compound, space group, theory, absorption cross section per unit volume of a small sphere in water from 400 to 700 nm [μm²/μm³], absorption cross section per unit volume of a small sphere in water from 700 to 1350 nm [μm²/μm³]
TbRh3B2, P6/mmm, r²SCAN, 18, 3.7
CuIrZr4, P4/mmm, r²SCAN, 14, 4.6